First-principles data

At the DFT-HSE06 level, monoclinic Ga$_4$N$_3$ (C2/m) shows a formation energy from the elements of -0.09 eV atom⁻¹.
According to DFT-r2SCAN, monoclinic Ba$_2$Zn$_2$ClF$_7$ (P2$_1$/m) has a formation energy from the elements of -3.27 eV atom⁻¹.
At the r²SCAN+rVV10 level, monoclinic Rb$_3$KLi$_2$Y$_2$(O$_2$)F$_{10}$ (C2/c) shows a formation energy from the elements of -3.33 eV atom⁻¹.
At the DFT-r2SCAN level, hexagonal Re$_4$CN (P$\bar{6}$m2) shows a formation energy from the elements of -0.07 eV atom⁻¹.